Calculated properties

* the gas-phase dissociative electron attachment e⁻ + BeF2 → BeF + F⁻: r2SCAN-D4//ωB97X-D3(BJ) (remark: not checked against measurements) thermochemical threshold energy at 0 K 3.69 eV
* vacuum-separated Hf₀.₅Zr₀.₅O₂ (010) slab containing 12 cation planes and constructed from the non-centrosymmetric orthorhombic structure (space group Pca2_1), polarization along the c axis, alternating Hf/Zr layers, bare surfaces: r2SCAN on r2SCAN+rVV10 geometries (remark: not checked against measurements) surface energy (mean of both faces) 1.96 J/m2, energy relative to the bulk monoclinic (P21/c) phase 325.7 meV per cation, energy of the crystal that it was cut from relative to the bulk monoclinic (P21/c) phase 54.6 meV per cation, magnitude of the difference between its faces' vacuum levels 0.00 eV
* gaseous Sn(C6H12NS2)2(C4H9)2 (C6H12NS2 has SMILES CCCCN(C)C(=S)[S-], C4H9 has SMILES [CH2-]CCC), from the crystal with space group C2/c, 2 formula units per primitive cell: rev-vdW-DF2 dipole moment 2.70 D, lowest harmonic wavenumber 16 cm-1, mean Sn-S bond length 2.577 Å, mean Sn-C bond length 2.183 Å
* amorphous GeO₂ with one added Mo atom, total cell charge 0, mean over cells of the lowest-energy site: DD-PBE0 on r2SCAN geometries (remark: not checked against measurements; a learned potential made the glass) solution energy (against a free Mo atom) -4.21 eV
* N_O defect in amorphous InGaZnO₄ with a low mass density of 4.75 g cm⁻³, charge +1, as N bonded to an O, with O bonded to Ga at 1.85 Å, and N bonded to Ga at 1.90 Å, In at 2.13 Å, In at 2.34 Å: r²SCAN (remark: a learned potential made the glass) O-N bond length 1.454 Å, highest harmonic wavenumber of the defect's atoms, with the host held 894 cm-1, Bader charge of that O -0.81 e, Bader charge of that N -0.87 e
* phosphosilicate glass (PSG) with P:Si = 1:8 (Si₃₂P₄O₇₄ model), one Kr atom, one amorphous cell, at its Si9O9 ring bottleneck, nearest atom 1.37 Å from the center in the gas-free matrix, minimum penetrant–matrix distance Kr–O 2.73 Å: r2SCAN+rVV10 (remark: not checked against measurements; the glass is a bond-switching model) barrier to permeation (highest point of the easiest path through the glass, relative to the free gas) 1.50 eV, barrier to diffusion (highest point of the easiest path through the glass, relative to the lowest site) 1.82 eV, zero-point correction to the barrier to permeation 0.02 eV
* V_O in a-In-Ga-Zn-O (In:Ga:Zn = 5:1:3), 168-atom cell, configuration 5: HSE06 (relaxed in HSE06) (remark: a learned potential made the glass; not checked against measurements) long-range migration barrier from the deepest site (charge +2) 1.38 eV
* amorphous TiO2 with 4.1 OH per nm², reaction O-H* + Hf(NMe2)4 → O-Hf(NMe2)3* + HNMe2 (Hf(NMe2)4 = tetrakis(dimethylamido)hafnium) at a full inhibitor layer of ethanol (bound by EtOH + OH* → C2H5O* + H2O; 4.1 per nm²), less one molecule per cell,, 1.46 nm² cell, gas at 10 Pa: transition-state theory on r2SCAN+rVV10 (remark: not checked against measurements; one patch of a glass that a learned potential made; with estimated vibrations) log10 of the prefactor of the reaction from the adsorbed state in s⁻¹ (250 °C) 13.1, log10 of the rate constant of the reaction from the adsorbed state in s⁻¹ (250 °C) 1.2